Calculated properties

Crystal; Space group; Case; Functional; Remark; Result
the gas-phase silylation MoOCl3 + SiH2Cl2 → MoO(SiHCl2)Cl2 + HCl; -; -; PBE0-D3(BJ)//ωB97X-D3(BJ); not checked against measurements; enthalpy change of the reaction at 298 K 52.9 kJ mol⁻¹
Nb2N (diniobium nitride); P-31m, No. 162; O_i migration, along [001], the slowest diffusion direction; r²SCAN + harmonic transition-state theory; not checked against measurements; "log10 of the diffusion coefficient in m²/s at 100 °C -42.4; log10 of the diffusion coefficient in m²/s at 400 °C -26.2; log10 of the diffusion coefficient in m²/s at 800 °C -18.6; diffusion E_a (local Arrhenius slope, 400 °C) 2.70 eV; log₁₀[D₀/(m² s⁻¹)] at 400 °C -5.9"
amorphous phase of In-Ga-Zn-O with 1:4:1 cation stoichiometry; -; "O atom (bonded to 3 Ga; to 4 Ga without the defect; 3.64 Å from the defect) at an O vacancy (charge +2; the missing O was bonded to 2 Ga and 1 Zn; nearest metals Ga at 1.6 Å, Ga at 2.4 Å, Zn at 2.7 Å, Ga at 3.0 Å and Ga at 3.5 Å)"; HSE06 on r²SCAN geometries; "such values missed their lab check; a learned potential made the glass; includes a lasting rearrangement of the glass"; ¹⁷O NMR quadrupolar coupling parameter C_Q 6.25 MHz
In at the Σ19 (116)[1-10] symmetric tilt grain boundary in bcc Mo; -; Mo substitutional site, 1.6 Å off the boundary plane, 1 solute/0.61 nm²; r2SCAN; this method missed its lab check; ΔE_seg (bulk Mo substitutional reference, negative = exothermic segregation) -1.26 eV
C; Fd-3m; Be on C's site, charge +1, spin 3/2, about Td symmetry, nucleus: C with 3 C at 1.51 Å and 1 Be at 1.70 Å, 1.7 Å from the atom with the most spin, mean of 4 alike; HSE06; -; "isotropic ¹³C hyperfine coupling constant 16.2 MHz; ¹³C anisotropic hyperfine parameter b (A∥ = a + 2b) 12.0 MHz; spin-up minus spin-down electron count in the atom's Voronoi cell 0.292 electrons; atomic s spin population ρ_s (PAW sphere) 0.013 electrons; l = 1 component of the spin population in the atom's PAW sphere 0.200 electrons"
cleavage of the Si–O bond of Si(OH)3-OH by F⁻ in water; -; 1 extra explicit H2O, 1 M etchant, associative mechanism; DLPNO-CCSD(T)/CBS//B3LYP-D4 plus ωB97M-V/SMD solvation; "this method missed its lab check; with so few waters the barrier may be far off"; "Gibbs energy of activation at 25 °C taken as the largest increase from the reactants or any preceding minimum 56.8 kJ mol⁻¹; base-10 logarithm of the per-bond Eyring rate in s⁻¹ at 25 °C and an etchant concentration of 1 mol L⁻¹ 2.8"
bare GaN(10-10); -; "band of the antisymmetric Ga-N stretch of N bonded to three Ga and Mo (the highest in wavenumber of 3 such; one mode per cell) at the reacting site after the step MoO2Cl2 → MoO2Cl* + Cl*, 1.0 nm² per periodic cell"; PBEsol; the product may have lower forms; bond length averaged over the stretching bonds 1.989 angstrom
zinc-blende AlAs; F-43m; La on Al's site, neutral; HSE06 (partly with r²SCAN force constants) + T-matrix; "not checked against measurements; from a small supercell, whose images affect the defect strongly"; first (lowest) phonon-scattering resonance frequency, from phase shifts, whether sharp or broad 1.1 THz
bare iridium (111) substrate; -; band of the antisymmetric C-H stretch of CH3 bonded to C (4 modes per cell) at the reacting site after the step ZnEt2 → ZnEt* + Et*, 1.0 nm² per periodic cell; r²SCAN+rVV10; "not checked against measurements; noisy force constants; the product may have lower forms"; infrared intensity I_⊥ (per cell, field perpendicular to the surface plane) 30 km/mol
amorphous indium-gallium oxide (3:1 In:Ga); -; "Ga atom (bonded to 4 O; 3.10 Å from the defect) at interstitial H (charge +1; as a hydroxyl; nearest metals In at 2.7 Å, In at 2.7 Å, In at 2.8 Å, Ga at 3.1 Å and In at 3.5 Å)"; LAK on r²SCAN geometries; "such values missed their lab check; a learned potential made the glass"; ⁷¹Ga QCC (C_Q) -9.4 MHz
ferroelectric o-phase (Pca21) Hf0.5Zr0.5O2 (001) layer between two grounded Ti-terminated TiN (111) contacts; -; 8 cation planes thick, ordered alloy, rock-salt TiN strained to fit the film, abrupt single-domain model, polarization counted from cubic fluorite, polarized from bottom to top, with one added O atom between cation planes 5 and 6 from the bottom, one per 79 Å², neutral cell; spin-polarized r²SCAN+rVV10 on geometries relaxed without spin; "not checked against measurements; the added atom left the layer that it was put in; the film became distorted at an interface"; incorporation energy of the added O relative to O2 at 0 K, uncorrected -4.93 eV
bare Ta(110); -; "C atom (in C8H13Pt; bonded to H and 2 C, and to 3 Ta of the surface) of reacted Pt(MeCp)Me3 (split into C8H13Pt (on Ta) and CH3 (on Ta)), coverage 0.81 per nm²"; r²SCAN ΔSCF on r²SCAN+rVV10 geometries; "not checked against measurements; other products may be lower"; "core-level C 1s binding-energy shift (relative to C bonded to H, 2 C and Pt in gaseous Pt(MeCp)Me3, a mean over 2 such atoms, after adding the adsorbate-free surface's work function) -1.20 eV; initial-state part of the C 1s shift (relative to C bonded to H, 2 C and Pt in gaseous Pt(MeCp)Me3, a mean over 2 such atoms, after adding the adsorbate-free surface's work function) 1.33 eV; final-state (screening) part of the C 1s shift (relative to C bonded to H, 2 C and Pt in gaseous Pt(MeCp)Me3, a mean over 2 such atoms, after adding the adsorbate-free surface's work function) -2.53 eV"